{"formula": "orthorhombic Ba₂PO₃N", "sg": "Pnma, No. 62", "case": "conduction-band electrons", "xc": "r2SCAN + SOC", "Seebeck coefficient at 300 K (doping 1e+18 per cm³) [μV/K]": -595, "Seebeck coefficient at 300 K (doping 1e+19 per cm³) [μV/K]": -398, "Seebeck coefficient at 300 K (doping 1e+20 per cm³) [μV/K]": -210, "Seebeck coefficient at 300 K (doping 1e+21 per cm³) [μV/K]": -66}
{"formula": "BaTiO3", "sg": "P21/m", "case": "electrons", "xc": "r2SCAN + SOC", "Seebeck coefficient at 300 K (doping 1e+18 per cm³) [μV/K]": -678, "Seebeck coefficient at 300 K (doping 1e+19 per cm³) [μV/K]": -479, "Seebeck coefficient at 300 K (doping 1e+20 per cm³) [μV/K]": -284, "Seebeck coefficient at 300 K (doping 1e+21 per cm³) [μV/K]": -108}
{"formula": "triclinic Na₂H₄Te₂O₇", "sg": "P1̄, No. 2", "case": "hole transport", "xc": "HSE06 + SOC", "Seebeck coefficient at 300 K (doping 1e+18 per cm³) [μV/K]": 710, "Seebeck coefficient at 300 K (doping 1e+19 per cm³) [μV/K]": 512, "Seebeck coefficient at 300 K (doping 1e+20 per cm³) [μV/K]": 315, "Seebeck coefficient at 300 K (doping 1e+21 per cm³) [μV/K]": 121}
{"formula": "Ga2TiO5", "sg": "Cmcm", "case": "holes", "xc": "HSE06 + SOC", "Seebeck coefficient at 300 K (doping 1e+18 per cm³) [μV/K]": 650, "Seebeck coefficient at 300 K (doping 1e+19 per cm³) [μV/K]": 452, "Seebeck coefficient at 300 K (doping 1e+20 per cm³) [μV/K]": 257, "Seebeck coefficient at 300 K (doping 1e+21 per cm³) [μV/K]": 92}
{"formula": "NaBaSbS3", "sg": "P21/c", "case": "electrons", "xc": "r2SCAN + SOC", "Seebeck coefficient at 300 K (doping 1e+18 per cm³) [μV/K]": -554, "Seebeck coefficient at 300 K (doping 1e+19 per cm³) [μV/K]": -356, "Seebeck coefficient at 300 K (doping 1e+20 per cm³) [μV/K]": -164, "Seebeck coefficient at 300 K (doping 1e+21 per cm³) [μV/K]": -43}
{"formula": "monoclinic Cu₂Ga₂Te₃Se", "sg": "C2, No. 5", "case": "conduction-band electrons", "xc": "r2SCAN + SOC", "remark": "The undoped crystal's own electrons and holes change the coefficient by 10 μV/K or more up to 10¹⁸ per cm³ at 900 K, and the second set's often at heavier doping and lower temperature too. Those values hang on the gap, and on giving electrons and holes the same relaxation time. r2SCAN usually makes a gap too narrow. HSE06 gives these bands a gap of 1.19 eV", "Seebeck coefficient at 300 K (doping 1e+18 per cm³) [μV/K]": -192, "Seebeck coefficient at 300 K (doping 1e+19 per cm³) [μV/K]": -106, "Seebeck coefficient at 300 K (doping 1e+20 per cm³) [μV/K]": -64}
{"formula": "MgZrN2", "sg": "I41/amd", "case": "electrons", "xc": "r2SCAN + SOC", "remark": "The undoped crystal's own electrons and holes change the coefficient by 10 μV/K or more up to 10¹⁸ per cm³ at 900 K, and the second set's often at heavier doping and lower temperature too. Those values hang on the gap, and on giving electrons and holes the same relaxation time. r2SCAN usually makes a gap too narrow. HSE06 gives these bands a gap of 1.57 eV", "Seebeck coefficient at 300 K (doping 1e+18 per cm³) [μV/K]": -373, "Seebeck coefficient at 300 K (doping 1e+19 per cm³) [μV/K]": -186, "Seebeck coefficient at 300 K (doping 1e+20 per cm³) [μV/K]": -55}
{"formula": "BaCa(O2)2", "sg": "P-1", "case": "electrons", "xc": "HSE06 + SOC", "Seebeck coefficient at 300 K (doping 1e+18 per cm³) [μV/K]": -472, "Seebeck coefficient at 300 K (doping 1e+19 per cm³) [μV/K]": -278, "Seebeck coefficient at 300 K (doping 1e+20 per cm³) [μV/K]": -109, "Seebeck coefficient at 300 K (doping 1e+21 per cm³) [μV/K]": -35}
{"formula": "NdNbO4", "sg": "C2/c", "case": "holes", "xc": "r2SCAN + SOC", "Seebeck coefficient at 300 K (doping 1e+18 per cm³) [μV/K]": 654, "Seebeck coefficient at 300 K (doping 1e+19 per cm³) [μV/K]": 457, "Seebeck coefficient at 300 K (doping 1e+20 per cm³) [μV/K]": 268, "Seebeck coefficient at 300 K (doping 1e+21 per cm³) [μV/K]": 112}
{"formula": "rhombohedral NaTbS₂", "sg": "R3̄m, No. 166", "case": "hole transport", "xc": "r2SCAN + SOC", "Seebeck coefficient at 300 K (doping 1e+18 per cm³) [μV/K]": 542, "Seebeck coefficient at 300 K (doping 1e+19 per cm³) [μV/K]": 350, "Seebeck coefficient at 300 K (doping 1e+20 per cm³) [μV/K]": 196, "Seebeck coefficient at 300 K (doping 1e+21 per cm³) [μV/K]": 92}
{"formula": "monoclinic CdSe₂O₅", "sg": "C2/c, No. 15", "case": "conduction-band electrons", "xc": "HSE06 + SOC", "Seebeck coefficient at 300 K (doping 1e+18 per cm³) [μV/K]": -573, "Seebeck coefficient at 300 K (doping 1e+19 per cm³) [μV/K]": -376, "Seebeck coefficient at 300 K (doping 1e+20 per cm³) [μV/K]": -185, "Seebeck coefficient at 300 K (doping 1e+21 per cm³) [μV/K]": -55}
{"formula": "CsAu2F7", "sg": "C2/c", "case": "electrons", "xc": "HSE06 + SOC", "Seebeck coefficient at 300 K (doping 1e+18 per cm³) [μV/K]": -738, "Seebeck coefficient at 300 K (doping 1e+19 per cm³) [μV/K]": -540, "Seebeck coefficient at 300 K (doping 1e+20 per cm³) [μV/K]": -341, "Seebeck coefficient at 300 K (doping 1e+21 per cm³) [μV/K]": -135}
{"formula": "monoclinic CuGaTeSe", "sg": "Cc, No. 9", "case": "conduction-band electrons", "xc": "HSE06 + SOC", "Seebeck coefficient at 300 K (doping 1e+18 per cm³) [μV/K]": -220, "Seebeck coefficient at 300 K (doping 1e+19 per cm³) [μV/K]": -75, "Seebeck coefficient at 300 K (doping 1e+20 per cm³) [μV/K]": -48}
{"formula": "SnW2O8", "sg": "P2/c", "case": "holes", "xc": "r2SCAN + SOC", "remark": "The holes are so heavy that they may hop rather than move in bands, which the calculation assumes", "Seebeck coefficient at 300 K (doping 1e+18 per cm³) [μV/K]": 792, "Seebeck coefficient at 300 K (doping 1e+19 per cm³) [μV/K]": 593, "Seebeck coefficient at 300 K (doping 1e+20 per cm³) [μV/K]": 395, "Seebeck coefficient at 300 K (doping 1e+21 per cm³) [μV/K]": 200}
{"formula": "tetragonal ThNI", "sg": "P4/nmm, No. 129", "case": "hole transport", "xc": "HSE06 + SOC", "Seebeck coefficient at 300 K (doping 1e+18 per cm³) [μV/K]": 415, "Seebeck coefficient at 300 K (doping 1e+19 per cm³) [μV/K]": 225, "Seebeck coefficient at 300 K (doping 1e+20 per cm³) [μV/K]": 83, "Seebeck coefficient at 300 K (doping 1e+21 per cm³) [μV/K]": 64}
{"formula": "berlinite (AlPO₄)", "sg": "P3₁21, No. 152", "case": "hole transport", "xc": "r2SCAN + SOC", "remark": "The holes are so heavy that they may hop rather than move in bands, which the calculation assumes", "Seebeck coefficient at 300 K (doping 1e+18 per cm³) [μV/K]": 780, "Seebeck coefficient at 300 K (doping 1e+19 per cm³) [μV/K]": 582, "Seebeck coefficient at 300 K (doping 1e+20 per cm³) [μV/K]": 384, "Seebeck coefficient at 300 K (doping 1e+21 per cm³) [μV/K]": 186}